Computed values

orthorhombic Hf1 Ni2 Ta3 (space group Fmm2, orthorhombic) by r²SCAN => imaginary part of the interband dielectric function at 0.5 eV 77, imaginary part of the interband dielectric function at 0.75 eV 65, imaginary part of the interband dielectric function at 1 eV 50, imaginary part of the interband dielectric function at 1.25 eV 44, imaginary part of the interband dielectric function at 1.5 eV 35, imaginary part of the interband dielectric function at 2 eV 25
monoclinic Ba1 F3 (space group P2₁/m, monoclinic) by r²SCAN => VB1–VB2 splitting in the spin channel of the VBM 0.00 eV, energy offset to the valence-band maximum of the other spin channel 0.10 eV
tetragonal Al4 Au3 La2 Zn1 (space group P4̄m2, tetragonal) by r²SCAN => lanthanum electric field gradient (Vzz) 6.84 ×10²¹ V/m², La-site field-gradient asymmetry parameter 0.24, absolute value of eQV_zz/h at the lanthanum nucleus 34.1 MHz, highest ν_NQR(La) 7.26 MHz, zinc electric field gradient (Vzz) -4.95 ×10²¹ V/m², Zn-site field-gradient asymmetry parameter 0.00
trigonal Ag2 Ni1 Pt3 (space group P3̄m1, trigonal) by r²SCAN => unscreened intraband plasma energy 6.85 eV, minimum principal-axis bare plasma energy ħω_p,min 5.50 eV, lowest plasmon energy ħω_pl 22.32 eV, plasmonic quality factor −ε1/ε2 at 633 nm 0.76, percentage of solar radiation absorbed by an opaque slab 29 %, visible light transmittance of a 10 nm film 29 %